formula	symmetry	case	theory	remark	result
La17GdO24Cl6	P2/m, no. 10	-	r²SCAN	-	lowest optical vibration at Γ -32 cm⁻¹
Lu27In7ZrN35 (10-11) surface	R3, no. 146	-	r²SCAN	-	surface energy 1.79 J/m2
La2AlIrO6 (0 1 0) surface	P21/c, no. 14	-	GGA-PBEsol	-	surface energy 1.57 J/m2
GaSnTaO6	P42nm, no. 102	-	LDA	-	shear modulus 105 GPa; Young's modulus 272 GPa
Sr2BiI	R-3m, no. 166	-	HSE	-	computed least direct gap 1.58 eV
Co16Si7BP8	P1	-	r²SCAN	-	shear modulus 138 GPa; Young's modulus 340 GPa
Ca2PbZrO6 (0 0 1) surface	P21/c, no. 14	-	r²SCAN	-	surface energy 1.18 J/m2
La2TiVO6 (2 1 1) surface	P21/c, no. 14	-	r²SCAN	-	work function 2.92 eV
LiAl5Sb4Te2	C2, no. 5	-	r²SCAN+rVV10	-	density 4.19 g/cm³; cohesive energy 3.44 eV/atom
Ag5Cl	P-3m1	(0001) surface	the study of adsorption in HSE06 (starting from r²SCAN's structures)	-	adsorption energy of H by HSE06 0.00 eV; adsorption energy of CO by HSE06 -0.01 eV; adsorption energy of H less that of CO by HSE06 0.00 eV
Sc2HfN3	P-3m1, no. 164	dilute O solute	r²SCAN	-	heat of solution of O on N's site -7.07 eV; heat of solution of O on N's site at saturation -0.99 eV; change of volume by one atom of O on N's site -1.5 Å³
YWN3	R3c, no. 161	ion: Cu, by: interstitial, directions: 1	r²SCAN (on a learned potential's structures, which DFT didn't relax again where its forces were small, with any size correction from that potential's own relaxations)	here with no correction for the supercell's size	migration barrier for interstitial Cu along the easiest path 0.89 eV